DFT results

r2SCAN meta-GGA gives CaTlSbBr2Cl4 in C2, No. 5 (-3% strain applied along the [001] axis) a longest center-to-vertex distance in the Sb coordination polyhedron of 2.821 Å and an average strain perpendicular to the loading direction of 0.763 %.

HSE06+BSE gives KPN2 in Fd-3m, No. 227 a RI at 589 nm (incl. excitons) of 2.060.

r2SCAN meta-GGA gives YNiAs in P-6m2 a cell volume per atom of 18.2 Å3/atom.

GFN1-xTB (tight binding) gives Al5As4Sb in R3m (on the lattice of Ga5As4Sb) (remark: without LO-TO splitting) a highest Γ-point phonon frequency of 337 cm⁻¹.

r2SCAN+D3(BJ) gives SrO in P63/mmc (started as P63/mmc) a frequency of the lowest Γ-point optical mode (negative values denote imaginary frequencies) of 125.4 cm⁻¹, a mean high-frequency relative permittivity of 3.161, a static refractive index n(0) averaged over directions of 1.778 and an extraordinary minus ordinary refractive index of 0.005. Measurements on SrO (Fm-3m) find a refractive index of 1.87 (at 589.3 nm, 293 K). Measurements on SrO (rock-salt, Fm-3m) find an electronic permittivity of 3.45.

DFT-LDA predicts that Nb6RhAu in Pm-3, No. 200 has a cell volume per atom of 16.6 Å3/atom.

r2SCAN meta-GGA predicts that Pt2Ag2Zn in I4/mmm, No. 139 has a formation enthalpy of -0.28 eV/atom.

vdW-DF2 predicts that RbCsMgBr2Cl2 in I4mm, No. 107 has a cell volume per atom of 33.9 Å3/atom.

r2SCAN meta-GGA predicts that Al3BN4 in P-43m, No. 215 (remark: without LO-TO splitting) has a highest Γ-point phonon frequency of 786 cm⁻¹.

DFT (PBEsol) predicts that LiNbO3-type MgTiO3 in R3c, No. 161 has a second-order elastic constant C13 of 99.59 GPa, a second-order elastic constant C33 of 266.7 GPa, a second-order elastic constant C44 of 74.72 GPa, a polycrystalline Poisson's ratio ν (Hill average) of 0.289, a longitudinal wave speed c_L in a polycrystal of 8.532 km/s and a polycrystalline transverse sound velocity of 4.649 km/s. Measurements on MgTiO3 (ilmenite structure, R-3) find a longitudinal speed of sound of 8.38 km/s (polycrystal) and a transverse speed of sound of 4.49 km/s (polycrystal).

r2SCAN-L predicts that Cu3Al in I4/mmm has an average DOS within approximately ±0.2 eV of the Fermi level of 0.319 states/eV per atom and an average Fermi velocity of 9.752 10⁵ m/s.

r2SCAN meta-GGA gives WV2 in Fd-3m, No. 227 (remark: without LO-TO splitting) a highest Γ-point phonon frequency of 466 cm⁻¹.

r2SCAN meta-GGA gives LaTeF in P63/mmc, No. 194 a m_h* (harmonic average over directions) of 0.443 m_0.

SevenNet-l3i5+D3(BJ) (machine-learned potential) gives SrCaSF2 in I4mm, No. 107 (superlattice with a 1 + 1 repeat) a cell volume per atom of 17.9 Å3/atom.

GW (G0W0@PBE) predicts that rutile MgF2 in P42/mnm has a theoretical bandgap energy of 11.38 eV. In experiments on it, the band gap is 12.2 eV.

r2SCAN meta-GGA predicts that YHf2N3 in P-3m1, No. 164 (uniaxial [0001] strain of +2%, laterally clamped) has a mean distance to the closest neighbouring atom of 2.291 Å, a shortest Hf nearest-neighbour distance of 2.248 Å and a longest center-to-vertex distance in the Hf coordination polyhedron of 2.311 Å.